Calculated properties

Task: estimate the scalar-relativistic PBE0 result for a free pair of neutral palladium and tantalum atoms (lowest state found, referenced to the free atoms) (remark: not checked against measurements).
Answer: energy relative to the separated atoms at R = 0.4 Å 7568.0 eV, energy relative to the separated atoms at R = 0.45 Å 5240.5 eV, energy relative to the separated atoms at R = 0.5 Å 3687.1 eV, energy relative to the separated atoms at R = 0.6 Å 1971.1 eV, energy relative to the separated atoms at R = 0.7 Å 1121.8 eV and energy relative to the separated atoms at R = 0.8 Å 651.2 eV

Q: What does scalar-relativistic ωB97M-V give for an isolated pair of neutral Sc and Ga atoms (lowest electronic state found, relative to the separate atoms) (remark: not checked against measurements)?
A: The energy relative to the separated atoms at R = 0.5 Å is 1166.5 eV, the energy relative to the separated atoms at R = 0.6 Å is 623.1 eV, the energy relative to the separated atoms at R = 0.7 Å is 363.7 eV, the energy relative to the separated atoms at R = 0.8 Å is 227.7 eV, the energy relative to the separated atoms at R = 0.9 Å is 148.2 eV and the energy relative to the separated atoms at R = 1 Å is 97.67 eV.

Task: estimate the scalar-relativistic r2SCAN result for an isolated pair of neutral N and Rb atoms (lowest electronic state found, relative to the separate atoms) (remark: not checked against measurements).
Answer: energy relative to the separated atoms at R = 1.6 Å 2.632 eV, energy relative to the separated atoms at R = 1.8 Å 1.200 eV, energy relative to the separated atoms at R = 2 Å -0.225 eV and energy relative to the separated atoms at R = 2.2 Å -0.871 eV

Task: estimate the scalar-relativistic CCSD(T) result for a free pair of neutral chromium and niobium atoms (lowest state found, referenced to the free atoms) (remark: not checked against measurements).
Answer: energy relative to the separated atoms at R = 2 Å -2.011 eV

Q: What does scalar-relativistic PBE0 give for a free pair of neutral fluorine and cobalt atoms (lowest state found, referenced to the free atoms) (remark: not checked against measurements)?
A: The energy relative to the separated atoms at R = 1.5 Å is -3.065 eV.

Q: What does scalar-relativistic LDA give for a free pair of neutral niobium and tin atoms (lowest state found, referenced to the free atoms) (remark: not checked against measurements)?
A: The energy relative to the separated atoms at R = 0.8 Å is 587.0 eV, the energy relative to the separated atoms at R = 0.9 Å is 360.7 eV, the energy relative to the separated atoms at R = 1 Å is 231.2 eV, the energy relative to the separated atoms at R = 1.1 Å is 152.3 eV, the energy relative to the separated atoms at R = 1.2 Å is 101.2 eV and the energy relative to the separated atoms at R = 1.3 Å is 67.35 eV.

Task: estimate the scalar-relativistic ωB97M-V result for a free pair of neutral scandium and copper atoms (lowest state found, referenced to the free atoms) (remark: not checked against measurements).
Answer: energy relative to the separated atoms at R = 0.5 Å 1100.6 eV, energy relative to the separated atoms at R = 0.6 Å 567.9 eV, energy relative to the separated atoms at R = 0.7 Å 315.2 eV, energy relative to the separated atoms at R = 0.8 Å 187.2 eV, energy relative to the separated atoms at R = 0.9 Å 116.0 eV and energy relative to the separated atoms at R = 1 Å 72.88 eV

Task: estimate the scalar-relativistic Hartree-Fock result for an isolated pair of neutral Kr and Tc atoms (lowest electronic state found, relative to the separate atoms) (remark: not checked against measurements).
Answer: energy relative to the separated atoms at R = 0.3 Å 9595.0 eV, energy relative to the separated atoms at R = 0.35 Å 6416.6 eV, energy relative to the separated atoms at R = 0.4 Å 4517.6 eV, energy relative to the separated atoms at R = 0.45 Å 3268.8 eV, energy relative to the separated atoms at R = 0.5 Å 2329.1 eV and energy relative to the separated atoms at R = 0.6 Å 1269.4 eV

Q: What does scalar-relativistic PBE0 give for a free pair of neutral rhodium and palladium atoms (lowest state found, referenced to the free atoms) (remark: not checked against measurements)?
A: The energy relative to the separated atoms at R = 0.8 Å is 558.9 eV, the energy relative to the separated atoms at R = 0.9 Å is 329.8 eV, the energy relative to the separated atoms at R = 1 Å is 200.8 eV, the energy relative to the separated atoms at R = 1.1 Å is 125.5 eV, the energy relative to the separated atoms at R = 1.2 Å is 79.66 eV and the energy relative to the separated atoms at R = 1.3 Å is 49.85 eV.

Task: estimate the scalar-relativistic Hartree-Fock result for a free pair of neutral carbon and krypton atoms (lowest state found, referenced to the free atoms) (remark: not checked against measurements).
Answer: energy relative to the separated atoms at R = 1.5 Å 5.875 eV, energy relative to the separated atoms at R = 1.6 Å 4.194 eV, energy relative to the separated atoms at R = 1.8 Å 2.295 eV, energy relative to the separated atoms at R = 2 Å 1.312 eV, energy relative to the separated atoms at R = 2.2 Å 0.751 eV and energy relative to the separated atoms at R = 2.4 Å 0.422 eV

Task: estimate the scalar-relativistic MP2 result for a free pair of neutral neon and antimony atoms (lowest state found, referenced to the free atoms) (remark: not checked against measurements).
Answer: energy relative to the separated atoms at R = 0.2 Å 9266.7 eV, energy relative to the separated atoms at R = 0.25 Å 5704.2 eV, energy relative to the separated atoms at R = 0.3 Å 3765.7 eV, energy relative to the separated atoms at R = 0.35 Å 2628.5 eV, energy relative to the separated atoms at R = 0.4 Å 1885.7 eV and energy relative to the separated atoms at R = 0.45 Å 1365.3 eV

Q: What does scalar-relativistic ωB97M-V give for a free pair of neutral oxygen and chlorine atoms (lowest state found, referenced to the free atoms) (remark: not checked against measurements)?
A: The energy relative to the separated atoms at R = 0.1 Å is 10139.8 eV, the energy relative to the separated atoms at R = 0.125 Å is 7123.6 eV, the energy relative to the separated atoms at R = 0.15 Å is 5267.3 eV, the energy relative to the separated atoms at R = 0.2 Å is 3142.7 eV, the energy relative to the separated atoms at R = 0.25 Å is 1991.2 eV and the energy relative to the separated atoms at R = 0.3 Å is 1317.2 eV.

Task: estimate the scalar-relativistic Hartree-Fock result for an isolated pair of neutral Fe and Ru atoms (lowest electronic state found, relative to the separate atoms) (remark: not checked against measurements).
Answer: energy relative to the separated atoms at R = 0.6 Å 1001.5 eV, energy relative to the separated atoms at R = 0.7 Å 538.8 eV, energy relative to the separated atoms at R = 0.8 Å 303.2 eV, energy relative to the separated atoms at R = 0.9 Å 178.6 eV, energy relative to the separated atoms at R = 1 Å 108.8 eV and energy relative to the separated atoms at R = 1.1 Å 67.47 eV

Q: What does scalar-relativistic r2SCAN give for an isolated pair of neutral Be and Re atoms (lowest electronic state found, relative to the separate atoms) (remark: not checked against measurements)?
A: The energy relative to the separated atoms at R = 0.15 Å is 8812.7 eV, the energy relative to the separated atoms at R = 0.2 Å is 4854.9 eV, the energy relative to the separated atoms at R = 0.25 Å is 2951.5 eV, the energy relative to the separated atoms at R = 0.3 Å is 1928.5 eV, the energy relative to the separated atoms at R = 0.35 Å is 1314.7 eV and the energy relative to the separated atoms at R = 0.4 Å is 919.0 eV.

Task: estimate the scalar-relativistic MP2 result for an isolated pair of neutral K and Mn atoms (lowest electronic state found, relative to the separate atoms) (remark: not checked against measurements).
Answer: energy relative to the separated atoms at R = 1.1 Å 46.71 eV, energy relative to the separated atoms at R = 1.2 Å 30.91 eV, energy relative to the separated atoms at R = 1.3 Å 20.84 eV, energy relative to the separated atoms at R = 1.4 Å 14.71 eV, energy relative to the separated atoms at R = 1.5 Å 10.45 eV and energy relative to the separated atoms at R = 1.6 Å 7.984 eV

Q: What does scalar-relativistic LDA give for a free pair of neutral silicon and iodine atoms (lowest state found, referenced to the free atoms) (remark: not checked against measurements)?
A: The energy relative to the separated atoms at R = 0.6 Å is 816.8 eV, the energy relative to the separated atoms at R = 0.7 Å is 496.6 eV, the energy relative to the separated atoms at R = 0.8 Å is 306.0 eV, the energy relative to the separated atoms at R = 0.9 Å is 195.7 eV, the energy relative to the separated atoms at R = 1 Å is 130.1 eV and the energy relative to the separated atoms at R = 1.1 Å is 88.75 eV.